[HSE06] interstitial hydrogen in an amorphous HfO2 stack between TiN(001) electrodes, enriched by 5.2 O per nm², at interface 1, 2.4 Å away from the last atomic plane of the electrode, 8.6×10¹³ cm⁻² (remark: one site in one model; not checked against measurements): defect formation energy for electrons exchanged with the electrode Fermi level, with respect to H2 molecules = -0.45 eV